- monoclinic SrYAgSe$_3$ in P2$_1$/m, #11, evaluated at temperature T = 300 K: r2SCAN+rVV10 κ$_{lat}$ (a axis) 1.3 W/mK, lattice contribution to the b-axis thermal conductivity 1.9 W/mK, lattice thermal conductivity along the c axis 1.1 W/mK
- monoclinic Ba$_2$FeO$_4$ in P2$_1$/c, #14, evaluated at temperature T = 300 K: r2SCAN+U κ$_{ph}$ 1.1 W/mK, lattice thermal conductivity κ$_{pure}$ of isotopically pure material 1.1 W/mK, lattice thermal conductivity κ$_L$ for 100 nm grains 1.0 W/mK, thermal diffusivity of the lattice 0.56 mm²/s, heat capacity at constant volume (C$_v$) 2.05 MJ/(m³ K), heat-capacity-weighted mean anharmonic linewidth relative to frequency (%) 5.1